Calculated properties

- ZrSnN2Cl2, sheet, +1% biaxial strain in its plane: DFT-PBEsol strain-induced change in total energy 1.966 meV/atom, average in-plane stress (tensile positive) 1.865 N/m
- NbWSi4 [C2/m]: AM05 DOS near E_F (about ±0.2 eV) 0.259 states/eV per atom
- BaAl4 [I4/mmm], pressurized to 4 GPa: DFT-r2SCAN relative volume variation -6.286 %
- GaSc5N6 [Amm2], -1.5% equibiaxial strain in (001): DFT-r2SCAN CBM effective mass 0.51 m_e